Computed values

B7As3Sb4 in R3 | HSEsol | calculated E_g: 1.46 eV
NiPtCo4Fe4 in Amm2, uniaxially strained by -1.5% along [001] | r2SCAN meta-GGA | calculated E_g: 0.00 eV
CdSn4PbSe6 in P2/m, in the PbSn4ZnSe6 lattice | r2SCAN meta-GGA | calculated E_g: 0.00 eV
Ag2CdZn3Ga2S8 in P1, -1.5% uniaxial strain along [010] | r2SCAN meta-GGA | calculated E_g: 1.98 eV